Calculated properties

Zr0.733Ti0.267N in Fm-3m, random alloy
functional: r2SCAN meta-GGA
ΔE_mix: 44.7 meV atom⁻¹
solid-solution interaction parameter W: 0.457 eV per shared site
theoretical density: 6.80 g/cc
(V − V_Vegard)/V_Vegard: 0.9 %

Ga0.933Ru0.067P in F-43m, random-alloy phase
functional: r2SCAN meta-GGA
ΔE_mix: 39.1 meV atom⁻¹
solid-solution interaction parameter W: 1.257 eV per shared site
total spin moment per atom: 0.00 Bohr magnetons per atom
theoretical density: 4.25 g/cc
(V − V_Vegard)/V_Vegard: 0.2 %

Sn0.952Cr0.048Se2 in P-3m1, random alloy
functional: r2SCAN+rVV10
ΔE_mix: 6.7 meV atom⁻¹
solid-solution interaction parameter W: 0.441 eV per shared site
total spin moment per atom: 0.04 Bohr magnetons per atom
theoretical density: 5.85 g/cc
(V − V_Vegard)/V_Vegard: -0.6 %

Pt0.5Ni0.5Ge in Pnma, random-alloy phase
functional: r2SCAN meta-GGA
ΔE_mix: 7.4 meV atom⁻¹
solid-solution interaction parameter W: 0.059 eV per shared site
theoretical density: 11.09 g/cc
(V − V_Vegard)/V_Vegard: 0.9 %

Fe1.5Ti0.5O3 in R-3c, random-alloy phase
functional: r2SCAN+U
ΔE_mix: -57.8 meV atom⁻¹
solid-solution interaction parameter W: -0.771 eV per shared site
theoretical density: 4.99 g/cc
(V − V_Vegard)/V_Vegard: 0.5 %

In0.75Bi0.25N in P63mc, random alloy
functional: r2SCAN meta-GGA
remark: The cell didn't keep the structure that is given, since its atoms moved up to 1.4 Å from their sites, so its values are those of a distorted form
ΔE_mix: 59.3 meV atom⁻¹
solid-solution interaction parameter W: 0.633 eV per shared site
theoretical density: 7.61 g/cc
(V − V_Vegard)/V_Vegard: -0.7 %

Si0.109Ge0.891 in Fd-3m, random-alloy phase
functional: r2SCAN meta-GGA
ΔE_mix: 4.1 meV atom⁻¹
solid-solution interaction parameter W: 0.043 eV per shared site
theoretical density: 5.00 g/cc
(V − V_Vegard)/V_Vegard: -0.1 %

Ta0.25Y0.75B2 in P6/mmm, random-alloy phase
functional: r2SCAN meta-GGA
ΔE_mix: -25.8 meV atom⁻¹
solid-solution interaction parameter W: -0.412 eV per shared site
theoretical density: 6.61 g/cc
(V − V_Vegard)/V_Vegard: -1.4 %

Bi1.267Ga0.733Te3 in R-3m, random-alloy phase
functional: r2SCAN+rVV10
remark: The cell didn't keep the structure that is given, since its atoms moved up to 1.1 Å from their sites, so its values are those of a distorted form
ΔE_mix: 6.2 meV atom⁻¹
solid-solution interaction parameter W: 0.067 eV per shared site
theoretical density: 6.79 g/cc
(V − V_Vegard)/V_Vegard: 7.9 %

Hf3.75Ti1.25Si4 in P41212, random-alloy phase
functional: r2SCAN meta-GGA
ΔE_mix: 16.0 meV atom⁻¹
solid-solution interaction parameter W: 0.154 eV per shared site
theoretical density: 9.10 g/cc
(V − V_Vegard)/V_Vegard: 0.5 %

Al3NiC3 in R-3m, random alloy
functional: r2SCAN meta-GGA
ΔE_mix: 147.8 meV atom⁻¹
solid-solution interaction parameter W: 1.379 eV per shared site
total spin moment per atom: 0.06 Bohr magnetons per atom
theoretical density: 3.74 g/cc
(V − V_Vegard)/V_Vegard: 1.3 %

Mo0.625Cr0.375Te2 in P63/mmc, random-alloy phase
functional: r2SCAN+rVV10
ΔE_mix: 31.1 meV atom⁻¹
solid-solution interaction parameter W: 0.398 eV per shared site
total spin moment per atom: 0.00 Bohr magnetons per atom
theoretical density: 7.16 g/cc
(V − V_Vegard)/V_Vegard: 0.0 %

InN0.967P0.033 in P63mc, random-alloy phase
functional: r2SCAN meta-GGA
ΔE_mix: 17.7 meV atom⁻¹
solid-solution interaction parameter W: 1.096 eV per shared site
theoretical density: 6.77 g/cc
(V − V_Vegard)/V_Vegard: -0.1 %

V3Ge0.75Ga0.25 in Pm-3n, random alloy
functional: r2SCAN meta-GGA
ΔE_mix: 1.4 meV atom⁻¹
solid-solution interaction parameter W: 0.030 eV per shared site
total spin moment per atom: 0.01 Bohr magnetons per atom
theoretical density: 6.91 g/cc
(V − V_Vegard)/V_Vegard: 0.4 %

Ga0.9In0.1TaO4 in P2/c, random alloy
functional: r2SCAN meta-GGA
ΔE_mix: 5.6 meV atom⁻¹
solid-solution interaction parameter W: 0.373 eV per shared site
theoretical density: 8.22 g/cc
(V − V_Vegard)/V_Vegard: 0.0 %

Zr6Fe0.25Pt0.75Sb2 in P-62m, random-alloy phase
functional: r2SCAN meta-GGA
ΔE_mix: 0.9 meV atom⁻¹
solid-solution interaction parameter W: 0.043 eV per shared site
total spin moment per atom: 0.00 Bohr magnetons per atom
theoretical density: 8.04 g/cc
(V − V_Vegard)/V_Vegard: -0.3 %